Calculated properties

amorphous SiO2 after drying, with exposed, strained Si and a free OH coverage of 1.4 per nm², reaction [C6H5N]H* + MoCl5 → [C6H5N]MoCl4* + HCl at a full inhibitor layer of aniline (bound by aniline → C6H6N* + H*; 1.4 per nm²), supercell area of 1.45 nm²
functional: r2SCAN+rVV10
remark: one patch of a glass that a learned potential made; the slab has a lower form
interatomic distance between the reacting hydrogen and chlorine atoms at the transition state: 1.51 Å
interatomic distance between the reacting molybdenum and nitrogen atoms at the transition state: 2.10 Å
interatomic distance between the reacting nitrogen and hydrogen atoms at the transition state: 1.41 Å
interatomic distance between the reacting molybdenum and chlorine atoms at the transition state: 3.34 Å

β-Si3N4(0001) with 6.0 OH and 6.0 NH per nm², reaction O-H* + Ru(EtCp)(dmpd) → O-Ru(EtCp)* + Hdmpd (Ru(EtCp)(dmpd) = (2,4-dimethylpentadienyl)(ethylcyclopentadienyl)ruthenium), 1.50 nm² cell, gas at 10 Pa
functional: transition-state theory on ωB97M-V//r2SCAN+rVV10
remark: r2SCAN+rVV10 missed its lab check on sticking probabilities; the slab has a lower form
log₁₀ of the net reaction rate per surface site (s⁻¹) at 150 °C, side reactions ignored: -8.1
log₁₀ of the net reaction rate per surface site (s⁻¹) at 250 °C, side reactions ignored: -5.4
log₁₀ of the net reaction rate per surface site (s⁻¹) at 350 °C, side reactions ignored: -3.9
log₁₀ of the net reaction rate per surface site (s⁻¹) at 450 °C, side reactions ignored: -3.3